Computed values

| Compound | Space group | Case | Method | Theoretical band gap [eV] |
|---|---|---|---|---|
| ZnSiN2 | No. 166 | biaxially strained by +1.6% in the (0001) plane | LDA | 1.9 |